First-principles data

| formula | symmetry | theory | incompressibility [GPa] |
|---|---|---|---|
| SrCaSeS3 | Aem2 | SevenNet-l3i5 (machine-learned potential) | 44 |
| RbTlZn2Sb2 | P-3m1 | DFT-PBEsol | 31 |
| CaHgO2 | P63/mmc | MACE-MPA-0 (machine-learned potential) | 65 |
| MgGa2Se4 | P-42m | DFT-PBEsol | 41 |